Calculated properties

Q: What does r²SCAN give for Sc2Pt (Pnma)?
A: The ρ_calc is 7.75 g cm⁻³, the E_hull (compound itself excluded from the hull) is -56 meV/atom, the E_coh is 5.63 eV atom⁻¹ and the DOS at the Fermi level is 0.96 per eV per atom.